Calculated properties

Ir2CuP2Cl [I4/mmm]; r²SCAN; ρ 8.46 g/cm3; cohesive energy (E_coh) 4.91 eV atom⁻¹; density of states at the Fermi level 0.368 per eV per atom
(100)-oriented B7Nb4O24Rb4Sb surface [No. 1]; r²SCAN; surface energy 0.31 J/m2
CsRbSiTe3 [No. 12]; r2SCAN+rVV10; volume per atom 41.9 Å³/atom
(100)-oriented ordered Mg0.5Zn0.5O surface [No. 33]; r²SCAN; surface energy 1.30 J/m2